crystal & space group & case & functional & remark & result \\
\hline
LuGG & Ia-3d & - & HSE06 & - & magnetization M 0.0 μ_B/atom \\
Ba2Pa2Hf2N7 & P-4m2 & - & r2SCAN+rVV10 & - & formation energy per atom -1.7 eV/atom \\
Sc2TeSe2 & R-3m & - & HSE06+D3 & - & formation energy per atom -1.7 eV/atom \\
Be4TeO7 & F-43m & - & HSE06 & - & calculated E_gap 3.5 eV \\
Pb2HfO6 & Pbcn & - & DD-r2SCANH with spin-orbit coupling & - & DD-r²SCANH direct–fundamental gap difference E_g,dir − E_g 0.05 eV \\
CsTlSn2O3 & P213 & - & HSE06 with spin-orbit coupling & - & calculated E_gap 2.5 eV \\
L12 Cu3Ag & Pm-3m & (221) surface & r2SCAN+rVV10 & - & vacuum work function 4.5 eV \\
(10-10)-oriented tungsten dinitride surface & P6422 & - & r2SCAN & may be polar & E_surf 1.9 J m⁻² \\
GeSi38BC39As & P1 & - & r2SCAN & - & energy relative to competing phases 41 meV atom⁻¹ \\
dizinc titanate & I-42d & - & r2SCAN+rVV10 & - & DOS effective mass of electrons m_de 0.54 m_0; m*_DOS,h 6.17 m_0; smallest vertical gap to the next band up among states near the conduction band edge 0.65 eV; effective electron mass m_n* in the direction of lowest mass 0.54 m_0; largest principal value of the conduction-band effective mass tensor 0.58 m_0; energy separation between the CBM and the opposite-spin conduction band edge 0.00 eV \\
BaSb2(PO4)4 & R-3 & - & r2SCAN+rVV10 & - & magnetization M 0.0 μ_B/atom \\
CuNbO3 & C2/m & - & r2SCAN+rVV10 & - & DOS effective mass of electrons m_de 11.79 m_0; m*_DOS,h 18.83 m_0; smallest vertical gap to the next band up among states near the conduction band edge 0.40 eV; effective electron mass m_n* in the direction of lowest mass 1.54 m_0; energy separation between the CBM and the opposite-spin conduction band edge 0.00 eV; CB to CB+1 separation ΔE at the CBM k-point 0.68 eV \\
MoRhB4 & Pmma & - & r2SCAN & - & formation energy per atom -0.3 eV/atom \\
La2YThN4 & R-3m & - & PBEsol & - & shear modulus 81 GPa; Young's modulus E 205 GPa \\
Pt2Ti4N3 & P-3m1 & - & PBEsol & - & B_0 257 GPa \\
indium monoarsenide & P42/mnm & elements: metals & r2SCAN & - & energy cost of the most favourable interchange of two atoms of different species 2.72 eV \\
VNi2Bi & Cmcm & - & r2SCAN & - & formation energy per atom -0.1 eV/atom \\
CaHf2SnS6 & P21/m & - & r2SCAN+rVV10 & - & magnetization M 0.0 μ_B/atom \\
Al3Mo7N12 & P312 & - & r2SCAN & - & B_0 279 GPa \\
(100)-oriented MoHg7As6P6O surface & P1 & - & r2SCAN+rVV10 & perhaps lowered by a distortion & E_surf 0.4 J m⁻² \\
Sc2WRe3 & P63/mmc & - & r2SCAN & - & B_0 226 GPa \\
CrIr & P-6m2 & - & revTPSS & the magnetic order is undecided & magnetization M 0.0 μ_B/atom \\
ScSiTeSe2 & P-1 & - & an optimally tuned hybrid (PBE-based) & - & tuned short-range Fock exchange fraction α 32.0 %; position variance ⟨r²⟩ − ⟨r⟩² of the tuning Wannier function 3.23 Å² \\
Rb3Er2SbS6 & C2/m & - & r2SCAN & - & B_0 47 GPa \\